Computed values

C6H5ClIN in P212121 was studied in r2SCAN+rVV10, where its energy separation ΔE to the next valence band equals 0.00 eV.

Within r2SCAN, Ba3SrZn2W2O12 in R3m is found to have an energy separation ΔE to the next valence band of 0.00 eV.

Within r2SCAN+rVV10, RbK2OI in P4/mmm, tetragonal is found to have an energy separation ΔE to the next valence band of 0.11 eV.

TlAuSe in Pmma, orthorhombic was studied in r2SCAN+rVV10, where its energy separation ΔE to the next valence band equals 0.33 eV.

Within r2SCAN, RhSiTe in P21/c, monoclinic is found to have an energy separation ΔE to the next valence band of 0.00 eV.

CsK2Au3Bi2 in R-3m was studied in r2SCAN+rVV10, where its energy separation ΔE to the next valence band equals 0.22 eV.

Within r2SCAN, Sc11Nb3O24 in P1 is found to have an energy separation ΔE to the next valence band of 0.03 eV.

Ba2AsAt in R-3m, rhombohedral was studied in r2SCAN+rVV10, where its energy separation ΔE to the next valence band equals 0.00 eV.

Within r2SCAN+rVV10, C12H9Cl2N3O4 in P-1, triclinic is found to have an energy separation ΔE to the next valence band of 0.00 eV.

Ag2PtCl2F4 in C2/m, monoclinic was studied in r2SCAN, where its energy separation ΔE to the next valence band equals 0.18 eV.

Sc3GaS6 in Cmc21 was studied in r2SCAN, where its energy separation ΔE to the next valence band equals 0.18 eV.

K3HPo in Pm-3m was studied in r2SCAN+rVV10, where its energy separation ΔE to the next valence band equals 0.00 eV.